Mg7 Ti1 (space group P-6m2, No. 187) (+0.75% isotropic strain within the (0001) plane) was studied in AM05, where its total magnetic moment per atom equals 0.17 Bohr magnetons per atom.
Within DFT (PBE), cubic potassium hexabromorhenate(IV) (+1% isotropic strain within the (111) plane) (remark: not the ground state) is found to have a total magnetic moment per atom of 0.33 Bohr magnetons per atom.
Cr3 O8 Sn1 (space group C2/m, No. 12) was studied in DFT-LDA, where its total magnetic moment per atom equals 0.50 Bohr magnetons per atom.
Within DFT-LDA, O4 Ti1 V1 (space group Cmmm, No. 65) (ε_biax = +3% in the (001) plane, all other strains zero) is found to have a total magnetic moment per atom of 0.16 Bohr magnetons per atom.
A 2D form of manganese iodide (uniaxial strain of +1% parallel to the shortest primitive vector) was studied in DFT (PBE), where its total magnetic moment per atom equals 0.00 Bohr magnetons per atom.
As1 Eu1 Zn1 (space group P2₁3, No. 198) was studied in PBE+U, where its total magnetic moment per atom equals 2.49 Bohr magnetons per atom.
VO (space group I4/mmm) (at 8 GPa) was studied in rSCAN, where its total magnetic moment per atom equals 0.00 Bohr magnetons per atom.
Within DFT (PBE), B2 CoTi (space group Pm-3m, No. 221) is found to have a total magnetic moment per atom of 0.00 Bohr magnetons per atom.